{"compound": "MnRu3", "space_group": "P2/m", "system": "fixed MnFe3 cell", "method": "PBEsol", "total magnetic moment per atom [μB per atom]": 0.4}